First-principles data

At the DFT (r2SCAN) level, NiPtTi2Si2 (100) (space group Pmn21, orthorhombic) (thickness t = 7.4 Å) shows a nearest-neighbor distance averaged over all atoms of 2.390 angstrom, a film thickness (nucleus to nucleus) of 6.024 angstrom and a minimum distance between any two atoms of 2.239 angstrom. According to DFT-PBE, a neutral Al vacancy (site 5 of 8) in Al8P3As5 (space group Cm) (32-atom cell) (remark: doubtful: the moment doesn't fit the electron count, so bands are partly filled on this k-mesh) has a calculated largest energy gap near the Fermi level of 1.054 eV and a calculated gap between the highest occupied and lowest unoccupied levels of 0.000 eV. At the DFT (r2SCAN) level, Zn3CdHg2S6 (space group P1) shows an electron effective mass m* of 0.14 m_e. According to HSE06@PBE, a neutral Mg-on-Zn antisite (site 1 of 3) in Mg2Zn3O5 (space group R3m) (30-atom cell) has a calculated largest energy gap near the Fermi level of 3.270 eV and a calculated gap between the highest occupied and lowest unoccupied levels of 3.270 eV. Experimentally, Zn0.6Mg0.4O (alloy, wurtzite, P63mc) has an optical gap of 4.35 eV (film, 298 K, approximate, excitonic absorption edge, barrier layers, optical transmittance). At the r²SCAN+rVV10 level, a neutral O vacancy in H2NiO2 (space group P-3m1) (45-atom cell) shows a total spin moment per cell of 18 μB and a maximum spin magnetic moment on a single atom of 1.694 μB. According to DFT-PBEsol, NbCuO3 (11-20) (space group R-3c, rhombohedral) (thickness t = 5.1 Å) has a conduction band minimum below the vacuum level of 4.12 eV. According to DFT (r2SCAN), GaIn2P3 (space group Imm2, orthorhombic) has an a of 4.057 angstrom, a unit-cell parameter b of 12.19 angstrom, a lattice parameter c of 5.767 angstrom, a mass density of 4.566 g cm⁻³, a nearest-neighbor distance averaged over all atoms of 2.428 angstrom and a minimum distance between any two atoms of 2.361 angstrom. According to r²SCAN+rVV10, a 2D sheet of romarchite (tin monoxide) (2-layer stack) has a conduction band minimum below the vacuum level of 3.54 eV. As measured, SnO (P4/nmm) has an electron affinity of 3.8 eV (printed film about 4 nm thick, UPS). At the vdW-DF-cx level, Ti2LaKO6 (space group I-42m, tetragonal) (remark: doubtful) shows a mh* (harmonic average over directions) of 1.192 m_e. According to DFT-PBEsol, the (11-20) surface of CsLuS2 (space group R-3m) (4.0 Å film) has a calculated VBM–CBM gap of 2.87 eV. At the GFN1-xTB (tight binding) level, MoTiS3Se (space group P3m1, trigonal) (remark: doubtful: it relaxed to a cell whose proportions differ from the given one's by over 8%) shows a DOS within ~0.4 eV of EF of 0.483 states/eV per atom. According to DFT (LDA), InAu2Ag2Y (space group Imm2, orthorhombic) (remark: doubtful: the cell and its end members may not have kept one structure) has an YAg4In–YAu4In mixing energy (F-43m endmembers as reference) of -33.89 meV/atom. According to DFT (r2SCAN), MoW2Ta2 (010) (space group Cm, monoclinic) (thickness t = 6.7 Å) has a surface energy per unit area of 3.20 J/m². According to DFT-PBE, Pt3Ti3GeSi2 (space group P3, trigonal) has an a of 6.498 angstrom and a lattice parameter c of 3.771 angstrom. According to DFT-PBE, Ta replacing Hf (site 3 of 3) in Zr2Hf5N7 (space group Immm, orthorhombic) (x_Ta = 10%) has a DOS within ~0.4 eV of EF of 0.317 states/eV per atom. At the DFT (LDA) level, a 2D sheet of SnTiS4 (space group P2/m, monoclinic) (1L) (remark: doubtful) shows a vacuum work function of 6.49 eV. According to DFT-PBE, a neutral As monovacancy (site 7 of 7) in Al4Ga3As7 (space group Cm, monoclinic) (pure-element reservoirs, 42-atom supercell) has an energy of formation of 3.83 eV. According to DFT (r2SCAN), GaIn2YN4 (010) (space group Cm, monoclinic) (thickness t = 8.9 Å) has an IP of 4.50 eV. According to DFT (r2SCAN), the (001) surface of Mg2ZnO3 (space group I4/mmm) (19.0 Å film) (remark: doubtful: it includes the strain energy of another functional's geometry) has a surface energy per unit area of 1.08 J/m². According to DFT-PBEsol, MoTiN2 (space group P-3m1, trigonal) has a DOS within ~0.4 eV of EF of 0.341 states/eV per atom. According to r²SCAN+rVV10, BiIn2Pd2 (space group P3m1, trigonal) has a DOS within ~0.4 eV of EF of 0.403 states/eV per atom. At the DFT (r2SCAN) level, WMn (space group Cmm2) shows a net magnetic moment μ of 0.84 μB/atom. According to SevenNet-0 (machine-learned potential), the (0001) surface of Fe2PtNi9 (space group P-3m1) (12.4 Å film) has a surface energy per unit area of 1.90 J/m². According to HSE06@PBE, ZnCd2S2Se (space group Imm2, orthorhombic) has a calculated VBM–CBM gap of 2.10 eV. According to DFT-PBE, Au replacing Ni in Al2NiRu (space group Fm-3m, cubic) (1 out of 8) has a DOS within ~0.4 eV of EF of 0.412 states/eV per atom. According to DFT (LDA), a sheet of BiSbTe3 (space group R3m) (3 layers) has a conduction band minimum below the vacuum level of 4.70 eV. According to rSCAN, V2TiHfO8 (space group C222, orthorhombic) (remark: doubtful: it includes the strain energy of another functional's geometry) has a ΔEf of -3.07 eV/atom. At the DFT (LDA) level, Sb replacing S (site 1 of 3) in zinc sulfide (space group R3m, rhombohedral) (1 out of 12) (remark: doubtful: the moment doesn't fit the electron count, so bands are partly filled on this k-mesh) shows a calculated largest energy gap near the Fermi level of 0.902 eV and a calculated gap between the highest occupied and lowest unoccupied levels of 0.000 eV. In experiments on undoped ZnS (sphalerite, F-43m), the band gap is 3.6 eV. According to PBE0, the (11-20) surface of rhombohedral BiAlO3 (space group R3c) (10.7 Å film) has a conduction band minimum below the vacuum level of 2.94 eV. At the DFT (r2SCAN) level, rutile vanadium dioxide (space group P42/mnm, tetragonal) shows an a of 4.544 angstrom and a lattice parameter c of 2.836 angstrom. In experiments on VO2 (P42/mnm), a = 4.556, c = 2.86 Å (cell with a = b). According to DFT-PBE, the (11-20) surface of Sn2SSe (space group R-3m) (6.2 Å film) has a surface energy per unit area of 0.49 J/m². According to DFT-PBEsol, Ag replacing Mg in PbMgO3 (space group R3c, rhombohedral) (x_Ag = 12.5%) has an a of 5.445 angstrom, a lattice parameter c of 14.42 angstrom, an average bond length at the dopant site (6 nearest neighbors) of 2.241 angstrom and a change in average atomic volume of 1.888 %.